Ba2LiAuO4 (P4/mmm) / HSE06 / transverse speed of sound in a polycrystal: 2.157 km/s / elastic Debye temperature: 286.3 K